DFT results

At the harmonic transition-state theory on RPBE//rev-vdW-DF2 level, the reaction N2H4* + O* → NH2NH* + OH* on Ru(0001) precovered with 5.9 O per nm² (1.02 nm² cell) shows a log10 of the forward rate constant in site⁻¹ s⁻¹ at 200 °C and unit coverages of 9.8, a log10 of the forward rate constant in site⁻¹ s⁻¹ at 300 °C and unit coverages of 10.3 and a log10 of the forward rate constant in site⁻¹ s⁻¹ at 400 °C and unit coverages of 10.7.